* SiO2 on polar GaN surfaces, Ga dangling bond (backed by three N) with added O (charge -1; 0.2 Å into the GaN from the interface at the Ga face (0001) of GaN; nearest its centre are Ga at 1.0 Å, O at 1.0 Å and N at 2.1 Å) in a stack: PBEsol on HSE06 geometries (remark: atoms' shifts narrowly missed their lab check; one small model of the interface) defect-induced initial-state Ga 2p core-level shift for one atom 3.6 Å from the defect center -0.44 eV, defect-induced initial-state O 1s core-level shift for one atom 3.8 Å from the defect center -0.43 eV, defect-induced initial-state N 1s core-level shift for one atom 3.9 Å from the defect center -0.38 eV, defect-induced initial-state Ga 2p core-level shift for one atom 4.0 Å from the defect center -0.30 eV, defect-induced initial-state Ga 2p binding-energy shift for one atom 4.1 Å from the defect center (lower-valued of 2 site types at that distance) -0.27 eV, defect-induced Ga 2p XPS binding energy shift in the initial-state approximation for the one atom of the higher-valued of 2 types located 4.1 Å from the center of the defect -0.13 eV
* amorphous-Al2O3/β-Ga2O3(-201) stack, O vacancy with added 2 H (charge +4; 2.5 Å into the β-Ga2O3 from the interface; nearest its centre are O at 1.6 Å, Ga at 1.8 Å and O at 1.9 Å) in a stack: PBEsol on HSE06 geometries (remark: atoms' shifts narrowly missed their lab check; one small model of the interface; the glass has partly ordered; includes a wider rearrangement of the stack; atoms move off their sites; the passivant doesn't stay bonded at the defect) defect-induced initial-state Ga 2p binding-energy shift for one atom 2.9 Å from the defect center (lower-valued of 2 site types at that distance) 1.04 eV, defect-induced Ga 2p XPS binding energy shift in the initial-state approximation for the one atom of the higher-valued of 2 types located 2.9 Å from the center of the defect 1.22 eV, defect-induced initial-state O 1s core-level shift for one atom 2.9 Å from the defect center 1.27 eV, defect-induced initial-state O 1s core-level shift for one atom 3.2 Å from the defect center 1.00 eV, defect-induced initial-state Ga 2p binding-energy shift for one atom 3.3 Å from the defect center (lower-valued of 2 site types at that distance) 1.39 eV, defect-induced Ga 2p XPS binding energy shift in the initial-state approximation for the one atom of the higher-valued of 2 types located 3.3 Å from the center of the defect 2.00 eV
* Al0.25Ga0.75N grown pseudomorphically on GaN(0001), N vacancy (charge +1; 6.2 Å into the GaN from the interface at the N face (000-1) of GaN; nearest its centre are Ga at 2.0 Å, Ga at 2.0 Å and Ga at 2.0 Å) in a stack: PBEsol on HSE06 geometries (remark: atoms' shifts narrowly missed their lab check; one small model of the interface; the alloy is an ordered stand-in) mean initial-state Ga 2p core-level shift (CLS) in binding energy due to the defect for 3 atoms at 2.0 Å from its centre (lower in value of 2 inequivalent sets there) 0.90 eV, defect-induced Ga 2p XPS binding energy shift in the initial-state approximation for the one atom of the higher-valued of 2 types located 2.0 Å from the center of the defect 0.97 eV, mean initial-state N 1s core-level shift (CLS) in binding energy due to the defect for 10 atoms at 3.2 Å from its centre (lower in value of 2 inequivalent sets there) 0.46 eV, defect-induced ΔEB(N 1s) (initial state, averaged over 2 atoms 3.2 Å from the defect center, higher of 2 distinct values there) 0.51 eV, defect-induced initial-state Ga 2p core-level shift for one atom 3.2 Å from the defect center 0.33 eV
* a-Al2O3/a-InGaZn4O7 stack, O vacancy with added S (charge 0; 0.1 Å into the amorphous Al2O3 from the interface; nearest its centre are S at 0.0 Å, Zn at 2.2 Å and Zn at 2.3 Å) in a stack: PBEsol on HSE06 geometries (remark: atoms' shifts narrowly missed their lab check; one small model of the interface; includes a wider rearrangement of the stack) defect-induced initial-state Ga 2p core-level shift for one atom 3.3 Å from the defect center 0.00 eV, defect-induced initial-state O 1s core-level shift for one atom 3.4 Å from the defect center 0.01 eV, defect-induced initial-state O 1s core-level shift for one atom 3.6 Å from the defect center -0.09 eV
* amorphous SiO2 on amorphous InGaZnO4, O vacancy with 2 N in place of 2 O beside it (charge +2; 1.1 Å into the amorphous InGaZnO4 from the interface; nearest its centre are In at 1.8 Å, N at 2.4 Å and N at 2.4 Å) in a stack: PBEsol on HSE06 geometries (remark: atoms' shifts narrowly missed their lab check; one small model of the interface; includes a wider rearrangement of the stack; an unsure alignment) defect-induced initial-state Ga 2p core-level shift for one atom 3.2 Å from the defect center 0.79 eV, defect-induced initial-state Zn 2p core-level shift for one atom 3.3 Å from the defect center 0.22 eV, defect-induced initial-state Si 2p core-level shift for one atom 3.4 Å from the defect center -0.38 eV, defect-induced initial-state O 1s core-level shift for one atom 3.5 Å from the defect center -0.11 eV, defect-induced initial-state O 1s core-level shift for one atom 3.6 Å from the defect center 0.13 eV, defect-induced initial-state O 1s core-level shift for one atom 3.8 Å from the defect center -0.23 eV
* Al2SiO5-on-GaN heterostructure with (0001) substrate orientation, Ga dangling bond (backed by three N) with added OH (charge 0; 0.2 Å into the amorphous Al2SiO5 from the interface at the Ga face (0001) of GaN; nearest its centre are O at 0.6 Å, H at 1.0 Å and Ga at 1.4 Å) in a stack: PBEsol on HSE06 geometries (remark: atoms' shifts narrowly missed their lab check; one small model of the interface) defect-induced initial-state Ga 2p core-level shift for one atom 1.4 Å from the defect center 0.35 eV, defect-induced initial-state N 1s core-level shift for one atom 2.2 Å from the defect center 0.08 eV, defect-induced initial-state Al 2p core-level shift for one atom 2.6 Å from the defect center 0.39 eV, defect-induced initial-state O 1s core-level shift for one atom 2.7 Å from the defect center 0.07 eV, defect-induced initial-state Ga 2p core-level shift for one atom 2.8 Å from the defect center 0.05 eV, defect-induced initial-state O 1s core-level shift for one atom 2.8 Å from the defect center -0.13 eV